Calculated properties

InGa3Se3S in P3m1, Sn substituting for Ga (next to 1 Ga and 3 S), 1 in 12 by PBE+D3(BJ) → lattice constant a 3.826 Å, lattice constant c 15.89 Å, mean distance from the doped site to its 4 nearest neighbours 2.583 Å, change in volume per atom 1.492 %
Nb3Al5 in Pmmm, Hg substituting for Al (site 1 of 4), 1 in 20 by PBEsol → lattice constant a 3.842 Å, lattice constant b 4.093 Å, lattice constant c 8.228 Å, mean distance from the doped site to its 12 nearest neighbours 2.913 Å, change in volume per atom 0.849 %
face-centered cubic Sr, Ba_Sr defect, 1 of 27 replaced by PBEsol → lattice constant a 5.943 Å, mean distance from the doped site to its 12 nearest neighbours 4.220 Å, change in volume per atom 0.222 %
rhombohedral Ga2Al3Sb4As in R3m, no. 160 by PBE → lattice constant a 4.335 Å, lattice constant c 53.02 Å, density 4.517 g/cm³, mean distance to the nearest neighbour 2.627 Å, shortest distance between two atoms 2.495 Å